First-principles data

hexagonal Sc-Mg-Pd-Pt compound Sc$_{3}$Mg$_{3}$Pd$_{2}$Pt [P$\bar{6}$2m]; r2SCAN; density of states at the Fermi energy including spin-orbit interaction: 0.72 per eV per atom
Sc3Au4Ge2Si2 [Immm]; r2SCAN; density of states at the Fermi energy including spin-orbit interaction: 0.21 per eV per atom
tetragonal lanthanum iridium gold antimonide La$_{2}$Ir$_{3}$AuSb$_{4}$ [P$\bar{4}$m2]; r2SCAN; density of states at the Fermi energy including spin-orbit interaction: 0.44 per eV per atom
rhombohedral yttrium bismuth selenide Y$_{2}$BiSe [R$\bar{3}$m]; r2SCAN+rVV10; density of states at the Fermi energy including spin-orbit interaction: 0.42 per eV per atom